Calculated properties

According to the bands' velocities (r²SCAN, with PBEsol's spin-orbit correction), Ba<sub>8</sub>Pd<sub>3</sub>Pt<sub>2</sub> [C2/m] has an unscreened free-carrier plasma energy (r2SCAN meta-GGA, any SOC correction included) of 2.05 eV.

According to r²SCAN+U, KBaFeWO5F [Imm2] has a volume of 13.5 A^3/atom.